| Crystal | Space group | Functional | Photon energy at which the direct absorption coefficient reaches 1 μm⁻¹ [eV] | Theoretical onset energy in excess of the band gap E$_{g}$ [eV] | Photon energy at which the direct absorption coefficient reaches 10 μm⁻¹ [eV] | Absorption coefficient at 589 nm from direct transitions [per μm] | Ideal solar cell efficiency for a 0.5 μm thick absorber with direct absorption only [%] |
|---|---|---|---|---|---|---|---|
| Zn$_{3}$GeTe$_{2}$F$_{6}$ | C2 | r2SCAN shifted to the HSE06 gap | 3.03 | 0.04 | 3.82 | 0.00 | 4.1 |
| Ba2CuScO4 | P4/mmm | r2SCAN shifted to the HSE06 gap | 3.58 | 0.13 | 4.59 | 0.00 | 0.9 |
| Na$_{2}$Zn$_{3}$(SeO$_{3}$)$_{4}$·2H$_{2}$O | C2/c | r2SCAN+rVV10 shifted to the HSE06 gap | 5.71 | 0.19 | 5.87 | 0.00 | 0.0 |
| PbBe$_{2}$(PO$_{4}$)$_{2}$ | P2$_{1}$/c | r2SCAN shifted to the HSE06 gap + SOC | 5.64 | 0.08 | 5.74 | 0.00 | 0.0 |
| K$_{2}$BaCdBr$_{6}$ | R3 | r2SCAN+rVV10 shifted to the HSE06 gap | 4.90 | 0.10 | 5.14 | 0.00 | 0.0 |
| Eu(H2SO4)2(HSO4)2 | P-1 | r2SCAN+rVV10 shifted to the HSE06 gap | 4.74 | 1.03 | 10.77 | 0.00 | 0.0 |
| Li$_{2}$Sr$_{2}$Nb$_{4}$O$_{13}$ | I4/mmm | r2SCAN shifted to the HSE06 gap | 4.10 | 1.18 | 4.27 | 0.00 | 0.4 |
| C7H14INaO6 | C2221 | r2SCAN+rVV10 shifted to the HSE06 gap | 6.23 | 0.00 | 6.60 | 0.00 | 0.0 |
| LuBiO3 | R3c | r2SCAN shifted to the HSE06 gap | 4.45 | 0.19 | 4.47 | 0.00 | 0.0 |
| Rb4Mg3Br10 | I4/mmm | r2SCAN+rVV10 shifted to the HSE06 gap | 4.72 | 0.45 | 6.23 | 0.00 | 0.0 |
| SrBiF$_{5}$ | Pbcm | r2SCAN shifted to the HSE06 gap + SOC | 6.30 | 0.03 | 6.43 | 0.00 | 0.0 |
| FrHBr$_{2}$ | C2/c | r2SCAN+rVV10 shifted to the HSE06 gap | 5.66 | 0.16 | 6.39 | 0.00 | 0.0 |
| AuAsO4 | Cc | r2SCAN+rVV10 shifted to the HSE06 gap | 3.79 | 0.25 | 4.03 | 0.00 | 0.5 |
| CsRb$_{2}$TlCl$_{4}$ | P2/m | r2SCAN+rVV10 shifted to the HSE06 gap | 5.23 | 0.10 | 5.62 | 0.00 | 0.0 |
| phosphorus pentafluoride | P6$_{3}$/mmc | r2SCAN+rVV10 shifted to the HSE06 gap | 10.94 | 0.83 | 11.34 | 0.00 | 0.0 |
| TlThCl$_{5}$ | Immm | r2SCAN+rVV10 shifted to the HSE06 gap | 5.20 | 0.51 | 5.76 | 0.00 | 0.0 |
| Cs$_{2}$NaIF$_{6}$ | P-1 | r2SCAN shifted to the HSE06 gap | 5.07 | 0.15 | 5.39 | 0.00 | 0.0 |
| SrCa(OH)$_{2}$Br$_{2}$ | P3m1 | r2SCAN shifted to the HSE06 gap | 5.77 | 0.03 | 6.88 | 0.00 | 0.0 |
| C10H10ClNO3 | P-1 | r2SCAN+rVV10 shifted to the HSE06 gap | 3.20 | 0.03 | 3.40 | 0.00 | 2.8 |
| C$_{2}$H$_{4}$O$_{2}$N$_{2}$ | P2$_{1}$/c | r2SCAN+rVV10 shifted to the HSE06 gap | 4.88 | 0.06 | 5.47 | 0.00 | 0.0 |
| C$_{6}$H$_{3}$ClF$_{5}$N | P-1 | r2SCAN+rVV10 shifted to the HSE06 gap | 5.53 | 0.60 | 5.59 | 0.00 | 0.0 |
| NaEuAs$_{2}$O$_{7}$ | C2 | r2SCAN shifted to the HSE06 gap | 3.85 | 0.00 | 4.02 | 0.00 | 0.2 |
| K$_{3}$Pa$_{2}$NpN$_{6}$ | C2/m | r2SCAN shifted to the HSE06 gap | 3.23 | 0.56 | 3.81 | 0.00 | 2.9 |
| CsBiHgCl$_{6}$ | P312 | r2SCAN shifted to the HSE06 gap + SOC | 4.07 | 0.04 | 4.09 | 0.00 | 0.0 |